compound, case, functional, remark, relative enthalpy ΔH at 298 K (isolated reactants taken as zero) [kJ mol⁻¹]
pre-reactive complex for the silylation reaction AlF3 + SiH2Cl2 → Al(SiHCl2)F2 + HF in the gas phase, singlet, ωB97M-V//ωB97X-D3(BJ), not checked against measurements, -59.0
precursor complex for gas-phase conversion of MoO2Br2 and Si(NH2)3 into MoO2Br and SiBr(NH2)3, "doublet; second reactant: a molecular model of a K centre, which is a threefold Si with an unpaired electron; surface modeled: silicon nitride", ωB97M-V//ωB97X-D3(BJ), not checked against measurements, -99.4
product complex of the gas-phase reaction Hf(CH3)2Cp2 + SiH(OSiH3)3 → HfH(CH3)2Cp + Si(OSiH3)3(cyclo[CHCHCHCHCH]), singlet; second reactant: a molecular model of a hydride; surface modeled: silica, ωB97M-V//ωB97X-D3(BJ), not checked against measurements, 111.2
pre-reactive complex for the silylation reaction Al(CH3)2Cl + SiH2Cl2 → Al(SiHCl2)(CH3)2 + HCl in the gas phase, singlet, ωB97M-V//ωB97X-D3(BJ), not checked against measurements, -32.6